Simulation summary

MgGeP2(110) (I-42d) with a RbErS2(10-11) (R-3m) overlayer by r2SCAN+rVV10 -> work of separation 0.47 J/m², shortest distance across 2.30 Å, interface dipole -1.83 eV